{"compound": "BiSbS3", "system": "two-dimensional crystal, +0.75% uniaxial strain in its plane, at right angles to a shortest lattice vector", "method": "PET-OMat-S (machine-learned potential)", "energy relative to the unstrained cell [meV/atom]": 0.290, "uniaxial stress, positive in tension [N/m]": 0.444}
{"compound": "WSeO6", "space_group": "P4mm", "system": "on the lattice of WMoO6", "method": "PBE", "density of states within about 0.2 eV of the Fermi level [states/eV per atom]": 0.382}
{"compound": "Ca2SnGeF8", "space_group": "P4mm", "method": "r²SCAN+rVV10", "lattice constant a [Å]": 4.118, "lattice constant c [Å]": 9.716, "density [g/cm³]": 4.268, "mean distance to the nearest neighbour [Å]": 2.155, "shortest distance from Sn to its first shell of neighbours [Å]": 2.104, "longest distance from Sn to its first shell of neighbours [Å]": 2.202}
{"compound": "AgPbAs", "space_group": "P42/mmc", "system": "at 6 GPa", "method": "PBEsol", "lowest optical phonon at the zone centre (negative if imaginary) [cm⁻¹]": -56.20}